Computed values

SrPd4O8 (space group R-3m), (0001) biaxial strain, ε = -1.5% by r2SCAN meta-GGA => perpendicular strain ε⊥ along the (0001) normal 1.588 %
ScGe2SbTe5 (space group P3m1), (0001) biaxial strain, ε = +2% by r2SCAN+rVV10 => perpendicular strain ε⊥ along the (0001) normal -1.619 %
BaRh3Zn2 (space group P6/mmm), (0001) biaxial strain, ε = -2.4% by r2SCAN meta-GGA => perpendicular strain ε⊥ along the (0001) normal 1.857 %
rhombohedral arsenic, (0001) biaxial strain, ε = +2.4% by r2SCAN+D3(BJ) => perpendicular strain ε⊥ along the (0001) normal -3.251 %
ScGeSbSe4 (space group R3m), (0001) biaxial strain, ε = -0.8% by r2SCAN+rVV10 => perpendicular strain ε⊥ along the (0001) normal 0.867 %
CrV2MoO6 (space group R3), (0001) biaxial strain, ε = -0.8% by DFT (PBEsol) => perpendicular strain ε⊥ along the (0001) normal 0.756 %
VMn2GaO6 (space group R3), (0001) biaxial strain, ε = +0.8% by r2SCAN meta-GGA => perpendicular strain ε⊥ along the (0001) normal -0.743 %
Ga7AlTe3Se5 (space group P3m1), +1.5% biaxial strain in the (0001) plane by r2SCAN+D3(BJ) => perpendicular strain ε⊥ along the (0001) normal -0.821 %
Cd3Zn5S6Te2 (space group P3m1), (0001) biaxial strain, ε = -0.8% by HSE06 hybrid DFT => perpendicular strain ε⊥ along the (0001) normal 0.543 %
Nb2RuCo3 (space group R-3m), (0001) biaxial strain, ε = +3% by r2SCAN meta-GGA => perpendicular strain ε⊥ along the (0001) normal -2.437 %
Ca3Au2Zn2Sb4 (space group P-3m1), (0001) biaxial strain, ε = +1.2% by r2SCAN meta-GGA => perpendicular strain ε⊥ along the (0001) normal -0.836 %
Co2AlSi2 (space group P-3m1), -1% biaxial strain in the (0001) plane by r2SCAN meta-GGA => perpendicular strain ε⊥ along the (0001) normal 0.533 %